{"compound": "Ge substituting for Rh at the Σ3 (111)[11̄0] symmetric tilt grain boundary in RhAl with the CsCl structure", "system": "solute concentration at the boundary of 1 atom/0.61 nm²", "method": "RPBE", "remark": "not checked against measurements; the solute relaxes over 1 Å off that site", "minimum segregation energy over all sites, relative to a substitutional site in bulk RhAl (negative if bound) [eV]": -1.75}